Calculated properties

compound	case	method	remark	Bader charge on Si in the ground state [e]	Bader charge on Si in the core-hole state, including the charge of the hole [e]	Bader electrons gained by the adsorbate upon core-hole creation (overestimates the charge transfer)
non-crystalline InGaZnO4 carrying 6.9 OH per nm² of surface	Si atom (in SiH2; bonded to 2 H, and to 2 O of the surface) of the adsorbed product of the step O-H* + O-SiH3* → (O)2SiH2* + H2 (earlier: SiH3(NiPr2) binds at O-H and loses NiPr2 as HNiPr2), adsorbed at a surface density of 0.86 × 10¹⁴ per cm²	r2SCAN on r2SCAN+rVV10 geometries	one small patch, and a learned potential made the glass; the surface is metastable, as it has a lower form; the product may have lower forms	2.95	2.61	0.46